Relaxed structures from a DFT study of Zn on Hf's site near the interface of amorphous HfO2 on amorphous InGa3Zn2O8

They can include metastable forms and reference structures, such as a clean host or a free molecule. Learned potentials proposed many of the starting structures, and made any amorphous part.

A periodic cell (Ga60Hf79In20O320Zn41, charge -2), relaxed in HSE06:
520
Lattice="11 11 0 -11 11 0 0 0 25.96" pbc="T T T"
O -4.784 8.418 0.021
O 6.188 8.448 0.049
O 8.311 12.523 0.005
Ga 0.874 4.868 0.144
Ga 0.85 15.79 0.139
O 0.694 1.365 0.417
Ga 1.732 9.502 0.474
O 0.671 12.432 0.511
Ga -9.21 9.369 0.554
O 4.178 11.007 0.615
O 4.479 5.747 0.729
O -6.74 10.996 0.672
O 4.488 16.742 0.729
O -0.735 5.869 0.93
O 0.388 8.202 0.891
O -7.582 8.46 0.902
O 3.316 8.492 0.856
Zn 4.723 12.846 0.931
O -0.746 16.84 0.925
O 0.454 19.116 0.86
Zn -6.241 12.898 0.982
In -1.205 13.449 1.131
In -1.193 2.481 1.153
O -3.281 9.975 1.276
O 7.755 9.976 1.267
O 1.799 5.536 1.638
Zn 7.298 11.862 1.611
O 1.809 16.512 1.621
O -3.838 5.845 1.705
Zn -3.69 11.858 1.681
O -3.83 16.858 1.685
Zn -3.951 7.978 1.767
Zn 7.048 7.981 1.768
In -1.21 9.791 1.822
In 9.799 9.809 1.818
Ga 4.449 9.806 2.006
O -9.934 10.375 1.962
O 1.069 10.407 1.993
Zn -5.331 15.598 2.022
Zn 5.666 15.562 2.025
Ga -6.514 9.773 2.087
O -4.803 13.635 2.14
O 6.187 13.626 2.126
Ga 0.496 6.808 2.241
Ga -9.572 12.29 2.162
Ga 1.439 12.323 2.208
O -7.834 13.04 2.209
O 3.176 13.063 2.236
Ga 0.51 17.765 2.236
O -2.018 18.781 2.345
O 0.611 3.038 2.424
In 3.449 6.779 2.393
O -2.043 7.774 2.368
In 3.457 17.764 2.424
Ga -2.12 5.655 2.536
O -1.66 11.856 2.478
O 9.398 11.855 2.485
O 0.606 14.07 2.468
O -2.092 14.747 2.547
Ga -2.114 16.635 2.507
O -2.064 3.765 2.595
Zn 2.602 3.862 2.7
Zn 2.592 14.873 2.71
O 5.173 8.091 2.822
O -5.796 8.078 2.857
O 5.791 11.059 2.925
O -5.221 11.052 2.975
O 1.728 7.838 3.149
O 1.727 18.833 3.134
O 4.208 4.928 3.362
O 4.213 15.933 3.372
O -0.408 5.831 3.539
O -7.649 10.16 3.493
O 3.38 10.174 3.484
O -0.413 16.829 3.543
Zn -3.478 13.93 3.579
Zn 7.512 13.913 3.562
Ga -9.485 9.637 3.729
Ga 1.562 9.647 3.709
Zn -6.937 12.011 3.708
Zn 4.102 12.026 3.695
Ga 0.134 4.1 3.89
Ga 0.148 15.112 3.93
O -0.747 9.639 3.982
O -0.694 20.619 3.978
O -9.821 11.747 4.096
O 1.167 11.767 4.119
O -2.808 6.051 4.322
O -2.81 17.036 4.293
Ga 6.743 10.638 4.413
In -1.984 7.972 4.504
Ga -4.262 10.644 4.464
In -0.921 11.787 4.498
In 10.089 11.787 4.497
In -1.967 18.95 4.478
O 1.875 4.301 4.574
O 7.064 8.87 4.645
O 1.884 15.323 4.609
Ga -5.59 7.863 4.71
Ga 5.398 7.874 4.675
O -3.944 8.877 4.705
O 3.475 6.914 4.89
O 8.032 11.919 4.944
O 3.484 17.924 4.895
O -0.739 2.962 5.043
O -2.973 11.929 4.966
Ga 3.449 5.071 5.144
O -0.766 13.976 5.052
O -4.384 14.561 5.105
O 6.621 14.556 5.098
Ga 3.466 16.078 5.162
O -7.311 12.957 5.287
O 3.701 12.952 5.288
Ga -3.789 16.199 5.549
Ga -3.783 5.189 5.559
O 1.602 9.299 5.572
O 1.602 20.29 5.589
O -5.109 6.429 5.722
O 5.898 6.451 5.698
O 5.859 11.216 5.934
O -5.145 11.232 5.974
In -9.095 12.254 6.019
In 1.912 12.267 6.022
Ga 2.749 8.03 6.127
Ga 2.755 19.03 6.143
Zn -5.933 13.914 6.164
Zn 5.073 13.914 6.164
O 4.56 8.693 6.337
O -6.435 8.688 6.364
O -1.293 18.899 6.447
O -1.285 7.907 6.462
O -0.201 0.324 6.566
O -0.209 11.328 6.574
Zn 0 9.331 6.666
Ga 7.42 12.068 6.734
Zn -0.008 20.322 6.672
Ga -0.546 3.4 6.803
O 4.071 4.54 6.825
Ga -3.57 12.089 6.761
Ga -0.56 14.395 6.815
O 4.081 15.535 6.838
Ga -6.267 10.378 7.115
Ga 4.731 10.381 7.084
O 1.056 2.639 7.322
O -0.458 5.147 7.289
O -3.056 5.184 7.282
O 1.049 13.643 7.326
O -0.468 16.142 7.303
O -3.065 16.191 7.274
Zn -5.346 7.233 7.416
Zn 5.649 7.244 7.394
O -7.981 11.003 7.39
O 3.021 11.006 7.385
O -1.901 2.338 7.583
Ga -1.875 6.607 7.617
O -4.686 13.316 7.575
O -1.916 13.33 7.592
O 6.323 13.301 7.563
Ga -1.883 17.611 7.615
O 2.044 7.428 7.711
O 2.048 18.413 7.717
O -2.712 10.764 7.803
O 8.294 10.762 7.786
O -3.604 7.642 8.236
O 7.39 7.648 8.229
Ga -1.103 11.649 8.199
Ga 9.895 11.66 8.189
Zn 0.928 5.894 8.273
Zn 0.925 16.886 8.279
O -5.234 10.39 8.617
O 5.77 10.399 8.584
In -3.311 3.592 8.672
O 0.414 9.791 8.663
In -3.319 14.607 8.675
O 0.411 20.786 8.66
Ga 4.209 4.672 8.755
Ga 7.436 9.415 8.846
Ga 4.216 15.665 8.767
O -6.455 6.652 8.898
O 4.544 6.662 8.88
Ga -3.558 9.408 8.856
Ga -8.806 10.331 8.898
Ga 2.198 10.337 8.895
Zn 1.782 2.651 9.025
Zn 1.781 13.656 9.028
O -0.801 6.887 9.214
Zn -5.535 12.545 9.188
Zn 5.475 12.521 9.175
O -7.228 13.881 9.155
O 3.775 13.874 9.156
O -0.809 17.893 9.212
Ga 2.851 7.389 9.444
Ga 2.849 18.383 9.453
O 2.374 5.462 9.595
O -7.551 9.172 9.587
O 3.45 9.177 9.589
O -4.993 15.639 9.55
O 6.017 15.63 9.556
O 2.369 16.457 9.602
Ga -0.272 8.68 10.009
O -9.05 11.771 9.971
O 1.954 11.776 9.97
O -1.099 11.982 10.032
O 9.9 11.982 10.025
Ga -0.281 19.681 10.008
O -2.049 9.309 10.124
O 8.942 9.316 10.119
O -3.827 13.06 10.099
O 7.175 13.05 10.093
In -4.674 6.634 10.188
In 6.318 6.643 10.176
O -2.134 4.151 10.443
O -2.14 15.159 10.442
O -4.572 8.828 10.481
O 6.419 8.838 10.472
O 1.34 7.817 10.604
O 1.335 18.819 10.604
Ga -1.444 5.857 10.679
Ga -6.133 9.887 10.665
Ga 4.857 9.881 10.679
Ga -1.449 16.863 10.679
O 1.132 3.145 10.764
O -6.18 11.707 10.774
O 4.828 11.699 10.77
O 1.121 14.148 10.763
Ga -2.692 11.942 11.014
Ga 8.31 11.936 11.012
Zn -10.523 11.435 11.126
Zn 0.484 11.44 11.13
O -2.853 6.848 11.168
In -7.694 12.997 11.211
In 3.318 12.994 11.206
O -2.861 17.854 11.16
Ga 1.847 4.808 11.402
Ga 1.842 15.803 11.409
Zn -3.745 14.481 11.572
Zn 7.253 14.475 11.568
O 3.532 4.016 11.704
O -0.024 5.315 11.692
Ga -3.043 8.806 11.674
Ga 7.949 8.806 11.67
O 3.532 15.013 11.702
O -0.031 16.32 11.695
O 0.085 20.59 11.847
O -5.901 6.66 11.871
O 5.098 6.663 11.865
O 0.096 9.592 11.851
In -0.707 3.14 12.046
In -0.708 14.143 12.049
O -3.305 10.687 12.202
O 7.693 10.684 12.203
O -6.467 9.372 12.379
O 4.529 9.367 12.391
Ga 4.731 5.053 12.535
Ga 1.138 8.024 12.494
O -2.624 13.101 12.501
O 8.377 13.097 12.497
Ga 4.731 16.047 12.535
Ga 1.134 19.026 12.492
O -0.002 1.28 12.811
O 2.109 6.307 12.82
O 0 12.285 12.815
O 2.107 17.311 12.818
O -8.178 11.943 12.925
O 2.82 11.943 12.918
O -4.775 15.107 12.981
O 6.221 15.094 12.979
Zn 5.701 8.049 13.19
Zn -5.298 8.054 13.184
O 1.27 3.701 13.349
O 1.275 14.711 13.342
O -0.402 7.396 13.407
O -3.391 8.24 13.359
O 7.608 8.238 13.357
O -0.405 18.401 13.411
Zn -0.598 10.414 13.467
Zn 10.396 10.41 13.466
Zn -7.537 10.213 13.624
Zn 3.459 10.218 13.63
O -1.294 4.196 13.814
O -1.291 15.195 13.821
Hf 0.256 5.511 13.877
Hf 0.253 16.515 13.879
O 2.115 8.605 14.05
O 2.113 19.61 14.045
Hf 1.568 1.92 14.114
Hf -3.577 11.793 14.094
Hf 7.419 11.788 14.093
Hf 1.576 12.931 14.11
O 4.306 5.239 14.378
O 4.304 16.239 14.377
Zn -2.073 7.458 14.532
Zn -2.076 18.459 14.535
Hf 3.183 6.921 14.718
O -2.06 10.679 14.722
O 8.938 10.673 14.724
O -5.264 13.018 14.722
O 5.737 13.01 14.72
Hf 3.183 17.923 14.71
O -6.075 7.934 14.96
O 4.928 7.925 14.965
O -10.451 10.797 15.054
O 0.55 10.796 15.057
Hf -5.258 15.009 15.059
Hf 5.733 15 15.06
O -4.865 10.608 15.266
O 6.139 10.599 15.262
O -2.522 13.122 15.336
O 8.479 13.12 15.334
O 1.661 5.676 15.368
O 1.663 16.682 15.365
O -7.694 10.572 15.52
O 3.304 10.572 15.522
O -7.969 13.428 15.503
O 3.039 13.431 15.495
O -3.672 5.034 15.594
O -0.922 5.935 15.616
O -3.664 16.037 15.602
O -0.918 16.934 15.62
O 0.402 2.19 15.761
Hf -1.862 4.074 15.818
O 0.405 13.198 15.753
Hf -1.854 15.073 15.828
Hf -1.045 11.843 16.107
Hf 9.948 11.84 16.108
Hf -6.392 11.973 16.121
Hf 4.617 11.966 16.129
O -3.039 7.889 16.151
Hf 1.58 9.448 16.16
Hf -9.422 9.45 16.16
O -3.036 18.872 16.16
Hf -4.834 8.847 16.432
Hf 6.167 8.841 16.437
O 2.715 7.674 16.602
O 2.717 18.68 16.594
O -0.002 8.1 16.706
O 0.003 19.101 16.707
O -5.592 14.943 17.04
O 5.406 14.936 17.038
O -0.044 4.108 17.062
Hf 0.678 6.192 17.088
O -0.035 15.11 17.066
Hf 0.683 17.192 17.089
Hf 1.828 2.98 17.158
Hf 1.837 13.979 17.156
O -5.513 7.172 17.546
O -0.893 10.376 17.494
O 10.114 10.372 17.494
O 5.492 7.177 17.562
O -5.05 12.198 17.611
O 5.974 12.204 17.601
O -2.556 4.264 17.724
Hf -1.867 8.483 17.747
O -2.549 15.274 17.734
Hf -4.156 5.6 17.815
Hf -4.148 16.611 17.824
Hf -1.864 19.478 17.753
O -1.465 1.829 17.876
O -6.061 9.698 17.907
O -3.515 9.678 17.899
O 4.936 9.708 17.889
O 7.492 9.673 17.893
O -8.838 10.09 17.888
O 2.164 10.074 17.889
O -1.464 12.837 17.871
O -7.499 12.869 17.887
O 3.509 12.863 17.876
O 2.17 4.821 18.006
O 2.181 15.827 17.999
Hf -7.314 8.063 18.445
O 1.058 1.755 18.549
Hf 3.675 8.084 18.46
O 1.064 12.757 18.538
O -2.767 6.832 18.68
O -2.763 17.836 18.7
Hf -5.724 13.824 18.813
Hf 5.28 13.812 18.824
Hf -0.942 3.644 18.917
O -0.252 5.754 18.911
Hf -0.93 14.645 18.921
O -0.251 16.761 18.913
O 1.653 7.512 18.993
O 1.661 18.505 18.984
Hf -4.59 10.926 19.217
Hf 6.418 10.928 19.213
Hf -0.92 11.423 19.248
Hf 10.095 11.416 19.244
Hf -8.313 11.485 19.32
Hf 2.701 11.478 19.32
O -4.897 15.734 19.436
O 6.087 15.739 19.425
O -0.877 8.413 19.54
O -0.863 19.415 19.546
O 3.824 6.42 19.652
O 3.835 17.428 19.661
O -4.085 13.084 19.801
O 6.927 13.08 19.816
Hf 1.776 5.625 19.923
O 4.652 11.906 19.934
Hf 1.785 16.615 19.919
O -6.366 11.924 19.978
O -7.726 9.407 20.088
O 3.266 9.425 20.093
O -2.635 10.802 20.102
O 8.387 10.796 20.099
O -10.205 10.772 20.165
O 0.78 10.779 20.158
O 0.742 3.884 20.312
O -2.128 4.514 20.295
O 0.749 14.89 20.294
O -2.116 15.518 20.314
O -1.102 2.066 20.445
O -1.093 13.076 20.432
O -6.794 14.431 20.449
Hf -1.55 6.498 20.458
Hf 0.94 8.776 20.532
O 4.214 14.412 20.456
Hf -1.538 17.495 20.472
Hf 0.96 19.762 20.525
O -4.862 9.739 20.903
O 6.164 9.728 20.881
O -8.624 12.59 21.128
O 2.4 12.571 21.112
Hf 4.72 5.338 21.199
Hf 4.735 16.297 21.189
O 0.398 6.771 21.265
O -2.947 7.682 21.328
Hf -3.441 14.281 21.282
Hf 7.583 14.258 21.307
O 0.407 17.769 21.27
O -2.928 18.68 21.34
Hf 0.577 2.276 21.533
Hf 0.604 13.261 21.519
O 2.65 5.594 21.743
O 2.656 16.587 21.738
Hf -2.887 9.634 21.799
Hf 8.092 9.623 21.779
Hf -6.616 9.043 21.868
Hf 4.369 9.108 21.925
O -0.731 9.454 21.913
O -0.687 20.448 21.912
O -4.36 4.926 21.973
O -5.727 7.175 22.003
O 5.27 7.184 21.996
Hf -6.791 13.019 22.023
O -4.38 15.928 21.991
O 2.26 8.439 22.127
Hf 4.21 12.969 22.087
O 2.286 19.417 22.134
O -1.873 5.739 22.52
O -6.746 10.963 22.532
O 4.372 10.997 22.502
O -4.788 13.165 22.518
O 6.245 13.191 22.552
O -1.88 16.747 22.568
O -2.262 2.789 22.909
O -2.309 13.772 22.88
O -6.771 14.982 22.915
O 4.255 15.005 22.902
Hf -3.788 6.691 22.957
Hf -3.809 17.706 22.968
O 0.524 3.465 23.118
Hf 1.616 6.779 23.069
O 0.557 14.441 23.106
Hf 1.625 17.747 23.073
O 0.435 0.937 23.24
O 0.318 11.965 23.164
O -3.913 8.742 23.43
O 7.033 8.766 23.394
O -2.379 10.748 23.476
O 8.703 10.679 23.469
Hf -0.307 21.132 23.726
Hf -1.298 4.34 23.822
Hf -0.337 10.146 23.767
Hf -1.267 15.269 23.781
O 0.312 8.179 23.958
O -6.763 8.916 24.012
O 4.175 8.948 24.003
O -7.823 12.699 24.02
O 3.196 12.742 23.983
O 0.361 19.19 23.978
O 3.057 6.356 24.418
Hf -3.898 13.257 24.421
O 3.069 17.33 24.418
O 0.287 5.791 24.499
O -5.231 5.981 24.465
O 5.75 6.033 24.468
Zn 4.252 10.933 24.541
Hf 7.129 13.255 24.452
O 0.278 16.773 24.494
Hf -7.064 10.855 24.563
Hf 1.291 2.175 24.681
O -4.924 11.34 24.73
Hf 1.343 12.974 24.67
Hf 4.148 4.54 24.799
O -2.609 6.793 24.763
O 6.295 11.369 24.82
Hf 4.091 15.438 24.782
O -2.653 17.927 24.8
O -2.963 4.06 24.947
O 1.418 10.459 24.934
O -2.995 15.063 24.901
O -9.083 10.305 24.959
Hf 7.518 9.847 25.103
Hf -3.53 9.918 25.102
Hf -6.399 7.437 25.342
Hf 4.538 7.573 25.314
Hf -0.832 7.373 25.391
O -5.577 14.044 25.416
O 5.438 14.044 25.425
Hf -0.816 18.351 25.384
O -0.307 3.502 25.522
O 2.343 3.826 25.467
O -1.45 9.42 25.466
O -0.363 14.464 25.495
O 2.298 14.757 25.468
O -1.349 20.448 25.491
Zn -3.783 5.556 25.791
Zn -3.773 16.584 25.765
O -2.782 12.429 25.913
